First-principles data

With DFT (r2SCAN), we obtain for ScFe4Co3 in P4/mmm, tetragonal a rigidity modulus of 100 GPa and a Young's modulus E of 247 GPa.

Calculations on Zr2Cu2As3(0001) surface in R-3m, rhombohedral with DFT (r2SCAN) yield a work function φ of 4.90 eV.

Calculations on Lu5Pd4Zr10N20 in C2/m, monoclinic with DFT (r2SCAN) yield a net magnetic moment μ of 0.00 μ_B/atom.

Calculations on Hf3Cd4B4 in P-3m1, trigonal with DFT (r2SCAN) yield a ΔHf of -0.59 eV atom⁻¹.